Computed values

formula	symmetry	system	theory	electron-phonon coupling constant λ	mean free path of electrons at 300 K [nm]
TiIn	P2_1/m, #11	-	r²SCAN	0.415	3.756
TiZr2Pt	Ama2, #40	at the lattice parameters of TiNb2Pt	GGA-PBEsol	0.603	2.645